DFT results

crystal & system & method & remark & result \\
\hline
atomic P adlayer on Co/Si-terminated CoSi$_{2}$(110) & 1.21 nm² cell & RPBE//rev-vdW-DF2 & not checked against measurements; at best metastable in rev-vdW-DF2; lies above a mixture of thinner and denser layers in rev-vdW-DF2 & mean formation energy per adsorbate (15.7 per nm², against PH3(g) and H2(g)) -0.07 eV \\
ethylcyclopentadienyl (EtCp) adlayer on Ru(10$\bar{1}$1) & 0.93 nm² cell & rev-vdW-DF2 & not checked against measurements & mean formation energy per adsorbate (1.1 per nm², against CH4(g) and H2(g)) 4.22 eV; mean formation energy per adsorbate (2.2 per nm², against CH4(g) and H2(g)) 4.57 eV; mean formation energy per adsorbate (3.2 per nm², against CH4(g) and H2(g)) 4.98 eV \\